{"compound": "Ni6TiSi3Ge", "space_group": "Amm2", "method": "PBEsol", "formation energy from the elements [eV atom⁻¹]": -0.61}
{"compound": "Co4IrNi3", "space_group": "P3m1", "method": "MACE-MPA-0 (machine-learned potential)", "formation energy from the elements [eV atom⁻¹]": 0.06}
{"compound": "AgO2Pd", "space_group": "P2/m", "method": "MACE-MPA-0 (machine-learned potential)", "formation energy from the elements [eV atom⁻¹]": -0.42}
{"compound": "Ca6Zn5Sn", "space_group": "Immm", "method": "rVV10", "remark": "doubtful: it includes the strain energy of another functional's geometry", "formation energy from the elements [eV atom⁻¹]": -0.37}
{"compound": "Ba2SnBi2", "space_group": "Cmc21", "method": "HSE06", "formation energy from the elements [eV atom⁻¹]": -0.82}
{"compound": "langasite-type Al3NbO14Si2Sr3", "method": "r²SCAN", "formation energy from the elements [eV atom⁻¹]": -3.33}
{"compound": "CsHg", "space_group": "P-1", "method": "PBEsol", "formation energy from the elements [eV atom⁻¹]": -0.22}
{"compound": "AsBaNiPV", "space_group": "C2221", "method": "r²SCAN", "formation energy from the elements [eV atom⁻¹]": -0.97}
{"compound": "PSr2", "space_group": "Fd-3m", "method": "r²SCAN", "formation energy from the elements [eV atom⁻¹]": -1.04}
{"compound": "Sc8SeTe3", "space_group": "Amm2", "method": "PBEsol", "formation energy from the elements [eV atom⁻¹]": -0.89}
{"compound": "AsHgP", "space_group": "P3m1", "method": "PBEsol", "formation energy from the elements [eV atom⁻¹]": 0.09}
{"compound": "AgAu3Ca2Ge2S8", "space_group": "P2", "method": "r2SCAN+rVV10", "remark": "doubtful: it includes the strain energy of another functional's geometry", "formation energy from the elements [eV atom⁻¹]": -0.80}
{"compound": "RbCuF3", "space_group": "I4/mcm", "method": "SevenNet-l3i5 (machine-learned potential)", "formation energy from the elements [eV atom⁻¹]": -2.12}
{"compound": "Hf12In3Mg", "space_group": "P4/mmm", "method": "vdW-DF3-opt1", "remark": "doubtful: it includes the strain energy of another functional's geometry", "formation energy from the elements [eV atom⁻¹]": -0.11}
{"compound": "La4Ni3Pt", "space_group": "Pmm2", "method": "optB88-vdW", "remark": "doubtful: it includes the strain energy of another functional's geometry", "formation energy from the elements [eV atom⁻¹]": -0.61}
{"compound": "RaPtBr5Cl", "space_group": "Cm", "method": "PBEsol", "formation energy from the elements [eV atom⁻¹]": -1.16}
{"compound": "CdGeNa2O4", "space_group": "I-4", "method": "mBEEF", "remark": "doubtful: it includes the strain energy of another functional's geometry", "formation energy from the elements [eV atom⁻¹]": -1.83}
{"compound": "C2Ga2MoTa3", "space_group": "P3m1", "method": "vdW-DF3-opt1", "remark": "doubtful: it includes the strain energy of another functional's geometry", "formation energy from the elements [eV atom⁻¹]": -0.47}
{"compound": "B8As3P5", "space_group": "Cm", "method": "PBEsol", "formation energy from the elements [eV atom⁻¹]": -0.27}
{"compound": "N2Zr3", "space_group": "R-3c", "method": "MACE-MPA-0 (machine-learned potential)", "formation energy from the elements [eV atom⁻¹]": -1.46}
{"compound": "MoO6W", "space_group": "Pm", "method": "LDA", "remark": "doubtful: it includes the strain energy of another functional's geometry", "formation energy from the elements [eV atom⁻¹]": -2.35}
{"compound": "Au2In3PtY3", "space_group": "P-62m", "method": "vdW-DF3-opt1", "remark": "doubtful: it includes the strain energy of another functional's geometry", "formation energy from the elements [eV atom⁻¹]": -0.90}
{"compound": "Mg3Se7Zn4", "space_group": "R3m", "method": "PBEsol+D3", "remark": "doubtful: it includes the strain energy of another functional's geometry", "formation energy from the elements [eV atom⁻¹]": -0.84}
{"compound": "Al3In9P2Sb10", "space_group": "Cm", "method": "r²SCAN", "formation energy from the elements [eV atom⁻¹]": -0.25}